{"formula": "MnIr1−xPdx (x = 0.5)", "sg": "P4/mmm, no. 123", "case": "randomly mixed alloy", "xc": "DFT-r2SCAN", "mean separation between nearest-neighbor manganese and iridium atoms [Å]": 2.68, "mean separation between nearest-neighbor manganese and palladium atoms [Å]": 2.69, "average Ir–Ir nearest-neighbor distance [Å]": 2.75, "mean separation between nearest-neighbor iridium and palladium atoms [Å]": 2.81, "average Pd–Pd nearest-neighbor distance [Å]": 2.80}
{"formula": "MgGa2SnAs4", "sg": "I-42m, no. 121", "case": "Al at the Sn position (AlSn)", "xc": "DFT-HSE06", "trap level Et − Ev (0/−1) [eV]": 0.03, "trap depth Ec − Et (0/−1) [eV]": 1.14}